Calculations on a neutral F vacancy (site 3 of 3) in MgCoF5 [C2/c] (28-atom cell) with HSE06 (remark: not the ground state; doubtful) yield a computed maximum bandgap in the neighbourhood of the Fermi energy of 0.969 eV.
With r2SCAN+rVV10, we obtain for a (100) slab of CoGe2Hf2 [P4/mbm] (6.2 Å thick film) a density of states within about 0.2 eV of the Fermi energy of 1.017 states/eV per atom.